## trigonal ZrN₂O₆F₂ (P3̄m1, no. 164)
rev-vdW-DF2 results
theoretical minimum direct band gap: 2.310 eV